1. LaCoTeO6 in P-31c: GGA-PBE V/N 13 Å3/atom
2. Al2W7 in P-3m1: r²SCAN V/N 16 Å3/atom